Simulation summary

According to PBEsol, the band of the Si-H stretch of SiH bonded to three C (one mode per cell) at the reacting site before the step Cl* + H* → HCl(g) (at two neighbouring top atoms (Si-Cl and Si-H)) on otherwise H-passivated (0001) surface of 4H-SiC (1.0 nm² supercell) has a harmonic wavenumber of 2123 cm-1.

At the rev-vdW-DF2 level, the band of the Ge-H stretch of GeH bonded to Ge and two Si (2 modes per cell) at the reacting site before the step H* + H* → H2(g) (at the two atoms of one dimer (Ge-H and Ge-H)) on Si(001)-2×1 without spectator adsorbates (2.4 nm² supercell) shows a harmonic wavenumber (intensity-weighted mean) of 1985 cm-1.

At the r2SCAN level, interstitial N in α-Al2O3 in R-3c (charge -1, C1 symmetry, local vibrational mode: the highest of 2, mainly a stretch of O-N) (remark: its lab check passed, but had no case like this) shows a harmonic wavenumber of 1033 cm-1, a harmonic wavenumber (¹⁵N in place of ¹⁴N at the defect's N) of 1020 cm-1 and a harmonic wavenumber (¹⁸O in place of ¹⁶O at an O 1.49 Å from the defect's N) of 1004 cm-1.

According to r2SCAN, the oxygen self-interstitial in IGZO (InGaZnO<sub>4</sub>) in P2/m, no. 10 (Ga and Zn ordered in rows, charge +1, C1 but nearly Cs symmetry, local vibrational mode: the only one, mainly a stretch of O-O) (remark: its lab check passed, but had no case like this; a nearby empty level may soften the modes too much) has a harmonic wavenumber of 1070 cm-1, a harmonic wavenumber (¹⁸O in place of ¹⁶O at the defect's O) of 1040 cm-1 and a harmonic wavenumber (¹⁸O in place of ¹⁶O at an O 1.34 Å from the defect's O) of 1041 cm-1.

At the r2SCAN+rVV10 level, the band of the rock of CH3 bonded to N (mixed with the antisymmetric deformation of CH3 bonded to N; the highest in wavenumber of 3 such; 2 modes per cell) at the reacting site before the step O-Hf(C5H5)(NMe2)2* → O-HfH(C5H5)(NMe2)* + MeN=CH2 (earlier: HfCp(NMe2)3 binds at O-H and loses NMe2 as HNMe2) on α-cristobalite SiO2(101) with 4.9 single silanols per nm² (1.6 nm² cell) (remark: such values missed their lab check in r2SCAN+rVV10) shows a harmonic wavenumber (intensity-weighted mean) of 1279 cm-1.

At the r2SCAN+rVV10 level, the band of the wag of NH2 bonded to Mo and Si (mixed with the twist of NH2 bonded to Mo and Si; one mode per cell) at the reacting site after the step Mo(CO)6 → Mo(CO)5* + CO on β-phase Si<sub>3</sub>N<sub>4</sub> (0001) surface with areal densities of 6.0 NH<sub>2</sub>/nm² and 6.0 NH/nm² (1.5 nm² supercell) (remark: such values missed their lab check in r2SCAN+rVV10; the product may have lower forms) shows a harmonic wavenumber of 1004 cm-1.

At the PBEsol level, the band of the Mo-C stretch of C bonded to Mo and O (one mode per cell) at the reacting site after the step Mo(CO)6 → Mo(CO)5* + CO on hydroxylated monoclinic HfO2(-111), with 2.3 terminal OH and 2.3 bridging OH per nm² (1.3 nm² cell) (remark: such values missed their lab check in r2SCAN+rVV10; the product may have lower forms) shows a harmonic wavenumber of 490 cm-1.

At the r2SCAN+rVV10 level, the band of the Ge-O stretch of OH bonded to Ge (one mode per cell) at the reacting site before the step O-H* + MoO2Cl2 → O-MoO2Cl* + HCl on Ge(100)-(2×1), with one OH and one H on each dimer, and every OH on the same side of the row (1.3 nm² cell) shows a harmonic wavenumber of 649 cm-1 and a harmonic wavenumber with D in place of H of 636 cm-1.

At the ωB97X-D3(BJ) level, gaseous S(OH) (name: hydroxosulfur) shows a harmonic wavenumber (mode 1 of 3 in ascending order) of 901 cm-1, a harmonic wavenumber (mode 2 of 3 in ascending order) of 1187 cm-1 and a harmonic wavenumber (mode 3 of 3 in ascending order) of 3805 cm-1.

According to ωB97X-D3(BJ), gaseous TeOBr2⁺ (doublet, cation of: dibromooxotellurium) has a harmonic wavenumber (mode 1 of 6 in ascending order) of 96 cm-1, a harmonic wavenumber (mode 2 of 6 in ascending order) of 117 cm-1, a harmonic wavenumber (mode 3 of 6 in ascending order) of 160 cm-1, a harmonic wavenumber (mode 4 of 6 in ascending order) of 303 cm-1, a harmonic wavenumber (mode 5 of 6 in ascending order) of 306 cm-1 and a harmonic wavenumber (mode 6 of 6 in ascending order) of 641 cm-1.

According to PBEsol, the band of the antisymmetric N-H stretch of weakly hydrogen-bonded NH2 bonded to Al and Mo (one mode per cell) at the reacting site after the step N-H* + MoO2Cl2 → N-MoO2Cl* + HCl on AlN(10-10), with one NH2 on each top Al and one H on each top N (0.9 nm² cell) (remark: the product may have lower forms) has a harmonic wavenumber of 3390 cm-1.

At the ωB97X-D3(BJ) level, gaseous Cl2O (name: dichlorine monoxide) shows a harmonic wavenumber (mode 1 of 3 in ascending order) of 313 cm-1, a harmonic wavenumber (mode 2 of 3 in ascending order) of 706 cm-1 and a harmonic wavenumber (mode 3 of 3 in ascending order) of 791 cm-1.